First-principles data

When a vacant oxygen site near the boundary between the Al2O3 overlayer and arsenic-terminated In0.5Ga0.5As(001) (5.2 Å into the amorphous Al2O3 from interface 1, the upper As-terminated (001) face of In0.5Ga0.5As against Al2O3, total charge 0, reaction: the O vacancy + H2 → 2 H on its cations) is calculated with r2SCAN + transition-state theory with a kT/h prefactor (remark: one path at one site in one model; not checked against measurements), the log₁₀ of the forward reaction rate (s⁻¹) including zero-point energy at 125 °C is 7.8, the log₁₀ of the forward reaction rate (s⁻¹) including zero-point energy at 400 °C is 10.1, the zero-point-corrected log10 of the reverse reaction rate in s⁻¹ at 125 °C is -10.3 and the zero-point-corrected log10 of the reverse reaction rate in s⁻¹ at 400 °C is -0.6.
We ran rev-vdW-DF2 on r2SCAN+rVV10 geometries on the reaction Ca-O + H2 → Ca-H + H-O of one molecule with one Ca-O bond in amorphous CaMgSi2O6 (at one 2.33 Å bond picked as typical, with the attacked Ca bonded to 8 O, and the leaving O to 1 Si, 1 Mg and 2 Ca at angles of 84°, 91° and 140° to the bond) (remark: barely checked against measurements; a learned potential made the glass; other bonds change too; probably about 0.2 eV too low, to judge by coupled cluster on molecules; the search is unsure in glasses with a metal; includes the molecule's move from another atom, where it may react more easily) and found that its reaction barrier measured from the molecule's most stable state beside the bond is 1.44 eV.